Computed values

Crystal; Space group; System; Functional; Remark; Result
RhGe2; Fm-3m; -; PET-OMat-S (machine-learned potential); -; formation energy -0.31 eV atom⁻¹
Ta5WCo4; P4/mmm; on the lattice of Ta5WMo4; DFT (PBEsol); -; net magnetic moment μ 0.65 μB/atom
titanium copper boride (TiCuB); P-3m1, no. 164; +3% equibiaxial strain in (0001), other strain components zero; DFT (r2SCAN); doubtful: the average over energy may be far from the value at the Fermi level itself, and can even change the other way; DOS within ~0.2 eV of E_F 0.422 states/eV per atom
Ca4Ni4AlCd intermetallic; Pmmm, no. 47; -; PET-OMat-S (machine-learned potential); -; formation energy -0.26 eV atom⁻¹
Ag2CuSn2 intermetallic; I4/mmm, no. 139; -; DFT (r2SCAN); -; computed electronic band gap 0.00 eV
Pb5S2SeTe2; C2/m; -; PET-OMat-S (machine-learned potential); -; "shear modulus (VRH average) 22.08 GPa; modulus of elasticity (Hill average) 56.73 GPa; ν_VRH 0.285; longitudinal sound velocity v_l (polycrystalline) 3.083 km/s; aggregate shear-wave velocity V_S 1.691 km/s; θ_D^el 179.0 K"
Na3Ba3Sb2Bi; P-62m, no. 189; -; DFT (PBEsol); -; "theoretical density 4.967 g cm⁻³; average nearest-neighbor distance ⟨d_NN⟩ 3.360 Å; a-axis lattice constant 8.459 Å; cell length c 5.036 Å; average distance from the Ba site to its 15 nearest neighbors 3.929 Å"
YSiGe; P-6m2; P-6m2 order with 100% unlike pairs; hybrid DFT (HSE06); doubtful: it includes the strain energy of another functional's geometry; relative energy vs. P6/mmm ordering 5.886 meV per atom